Calculated properties

* CuC$_2$N$_3$ (Cmcm, #63), cadmium incorporated on the copper sublattice, in equilibrium with the host's decomposition products: r²SCAN+rVV10 with HSE06 band edges midgap formation energy 0.51 eV
* kesterite Ag2ZnGeS4 (I-4), Al on Zn's site, in the growth that favours it most: r²SCAN with HSE06 band edges (remark: further charges may be stable) defect formation energy at the valence band maximum (q = +1) -0.89 eV, defect formation energy at the valence band maximum (q = -1) 3.40 eV
* Ba2PdO2F2 (I4/mmm), (103) surface, ending in O over F: r2SCAN meta-GGA workfunction 4.8 eV
* LaYTe$_3$ (Cmcm, #63), magnesium incorporated on the yttrium sublattice: DD-RSH-CAM (0/−) charge transition level above the VBM 0.02 eV, (0/−) charge transition level below the CBM 0.59 eV
* Ba6Ge5N2 (Pmmn), (010) surface, ending in Ge over Ba: r2SCAN meta-GGA surface formation energy 0.7 J/m²
* K$_2$AgAs$_3$Se$_6$ (P2$_1$/c, #14), strontium incorporated on the silver sublattice, at the chemical potential limit most favorable to the defect: r²SCAN+rVV10 with HSE06 band edges (remark: further charges may be stable) defect formation energy at the valence band maximum (q = +1) 0.49 eV, defect formation energy at the valence band maximum (q = 0) 1.86 eV, defect formation energy at the valence band maximum (q = -1) 3.23 eV
* wurtzite CdSe, antisite selenium on the cadmium sublattice, at the chemical potential limit most favorable to the defect: r²SCAN+rVV10 with HSE06 band edges (remark: further charges may be stable) defect formation energy at the valence band maximum (q = +2) 0.88 eV, defect formation energy at the valence band maximum (q = +1) 1.03 eV, defect formation energy at the valence band maximum (q = 0) 1.47 eV, defect formation energy at the valence band maximum (q = -1) 3.12 eV, defect formation energy at the valence band maximum (q = -2) 4.60 eV
* Ag2W2O7 (P-1), S on O's site, site 2i at 0.17 0.51 0.7, in equilibrium with the phases into which the crystal would decompose: r²SCAN with HSE06 band edges midgap formation energy 6.32 eV
* BaIrIn$_2$(001) slab (Cmcm, #63), outermost layer In, subsurface BaIr: r2SCAN meta-GGA outward displacement of the outermost In atoms relative to the slab centre -0.11 Å
* Sr$_3$Sn$_2$O$_7$(111) slab (Cmcm, #63), outermost layer a half layer of Sr, subsurface O: r2SCAN meta-GGA computed band gap at the surface 2.36 eV
* Ba2WO3F4 (Cc), F migration by the vacancy mechanism, charge: -1, path: the easiest: HSE06 on a learned potential's paths activation barrier for hopping 0.38 eV
* Ca2SnO4 (Imma), Sn vacancy: r²SCAN with HSE06 band edges (remark: further charges may be stable) number of unpaired spins in charge state -4 0.00
* Sc$_6$IrO$_{12}$(0001) slab (R-3, #148), outermost layer 3 O, subsurface 3 O and 3 Sc: r2SCAN meta-GGA m$_{loc}$ of the uppermost Ir sites 1.10 μB
* HfI$_4$ (C2/c, #15), scandium incorporated on the hafnium sublattice: r²SCAN+rVV10 with HSE06 band edges (remark: further charges may be stable) zero-phonon line energy E$_{ZPL}$ for capture of an electron by the defect with charge 0 1.68 eV, reorganisation energy λ for electron capture by a centre of charge 0 0.75 eV, ⟨ħω⟩ (e⁻ capture, initial q = 0) 16 meV, lower-bound estimate of the Huang–Rhys parameter S for electron trapping in charge state 0 48.3, classical CC-diagram barrier to nonradiative electron trapping by a defect of charge 0 0.29 eV, peak photon energy emitted if electron capture by the 0 charge state is radiative 0.93 eV
* Hf6InN (R-3), (11-20) surface, ending in Hf over Hf and Hf: r2SCAN meta-GGA mean in-plane tensile surface stress 0.8 N/m
* LaIr$_2$GaSi(112) slab (P4/nmm, #129), outermost layer Si, subsurface Ir: r2SCAN meta-GGA workfunction 3.9 eV
* α-Al$_2$O$_3$ (R-3c, #167), complex formed by the oxygen vacancy and silicon incorporated on the aluminum sublattice: HSE06 hybrid DFT (remark: Si_Al–v_O(-3) can rearrange into a lower defect; Si_Al–v_O can rearrange into a lower defect; some electrons of Si_Al(-3) may be the host's own) E$_{bind}$ (positive = bound) for Si$_\text{Al}^{3-}$ + V$_\text{O}^{0}$ ⇌ (Si$_\text{Al}$–V$_\text{O}$)$^{3-}$ 3.05 eV
* BaCu$_2$Sb$_2$(101) slab (I4/mmm, #139), outermost layer Sb, subsurface Cu, Ba and Sb: r2SCAN meta-GGA workfunction 4.1 eV
* Mg$_2$Cd$_2$TeSe$_3$ (C2, #5), tellurium vacancy: r²SCAN+rVV10 with HSE06 band edges (remark: further charges may be stable) ZPL position for hole capture by a center of charge +1 1.52 eV, reorganisation energy λ for hole capture by a centre of charge +1 1.16 eV, ⟨ħω⟩ (h⁺ capture, initial q = +1) 11 meV, lower-bound estimate of the Huang–Rhys parameter S for hole trapping in charge state +1 102.9, classical barrier for nonradiative hole capture in charge state +1 0.03 eV
* ZnGeF$_6$(0001) slab (R-3, #148), outermost layer a half layer of Zn, subsurface 3 F, from the bulk band edges: HSE06 hybrid DFT EA 5.1 eV
* Yb3Pd2Ga9 (Immm), (001) surface, ending in Yb over 2 Ga: r2SCAN meta-GGA workfunction 3.5 eV
* AlVO$_4$ (C2/m, #12), magnesium incorporated on the aluminum sublattice, at the chemical potential limit most favorable to the defect: r²SCAN with HSE06 band edges defect formation energy at the valence band maximum (q = +1) 2.51 eV, defect formation energy at the valence band maximum (q = 0) 2.71 eV, defect formation energy at the valence band maximum (q = -1) 3.46 eV
* eulytite-type Bi$_4$Ge$_3$O$_{12}$, antisite germanium on the bismuth sublattice: r²SCAN with HSE06 band edges full width at half maximum of the emission band at room temperature for electron capture at charge 0 0.69 eV
* cubic Sc$_2$O$_3$(111) slab (Ia-3, #206), outermost layer 3 O, subsurface 3 O and 3 O, from the bulk band edges: r2SCAN meta-GGA EA 2.3 eV
* chalcopyrite CdSnP$_2$ (I-42d, #122), antisite phosphorus on the cadmium sublattice: r²SCAN+rVV10 with HSE06 band edges (3+/2+) charge transition level above the VBM 0.05 eV, (3+/2+) charge transition level below the CBM 1.15 eV, (2+/+) charge transition level above the VBM 0.27 eV, (2+/+) charge transition level below the CBM 0.93 eV, (+/0) charge transition level above the VBM 1.02 eV, (+/0) charge transition level below the CBM 0.18 eV
* RbOs$_2$O$_6$(111) slab (Fd-3m, #227), outermost layer a half layer of Os, subsurface Rb: r2SCAN meta-GGA surface formation energy 0.8 J/m²
* wurtzite BeSe, selenium vacancy, at the chemical potential limit most favorable to the defect: r²SCAN with HSE06 band edges (remark: further charges may be stable) midgap formation energy 3.35 eV
* AgBiS$_2$ (R-3m, #166), silver vacancy, at the chemical potential limit most favorable to the defect: r²SCAN with HSE06 band edges midgap formation energy -0.12 eV
* Ba2Sn3O8 (C2/m), interstitial O: r²SCAN with HSE06 band edges zero-phonon line energy E$_{ZPL}$ for capture of an electron by the defect with charge +1 2.76 eV, reorganisation energy λ for electron capture by a centre of charge +1 1.19 eV, ⟨ħω⟩ (e⁻ capture, initial q = +1) 59 meV, lower-bound estimate of the Huang–Rhys parameter S for electron trapping in charge state +1 20.0, classical CC-diagram barrier to nonradiative electron trapping by a defect of charge +1 0.52 eV, peak photon energy emitted if electron capture by the +1 charge state is radiative 1.57 eV
* InSbS (C2/m), Br on S's site: HSE06 hybrid DFT (remark: further charges may be stable) (+/−) charge transition level above the VBM 1.17 eV, (+/−) charge transition level below the CBM 0.24 eV
* Ba$_3$AlF$_9$ (Pnma, #62), titanium incorporated on the aluminum sublattice: r²SCAN with HSE06 band edges number of unpaired spins in charge state +1 0.00, number of unpaired spins in charge state 0 1, number of unpaired spins in charge state -1 2, number of unpaired spins in charge state -2 3, number of unpaired spins in charge state -3 2
* A15 V$_3$Au(111) slab (Pm-3n, #223), outermost layer Au, subsurface 3 V and, on the other side, outermost layer 3 V, subsurface Au: r2SCAN meta-GGA average surface energy of the two slab faces 2.43 J/m², mean tensile surface stress τ (in-plane average) 0.9 N/m